First-principles data

We ran HSE06 hybrid DFT on K7LiO4 (P-43m) (remark: doubtful: the cell and its end members may not have kept one structure) and found that its energy of mixing from Li2O and K2O in the Fm-3m structure is 124.0 meV/atom.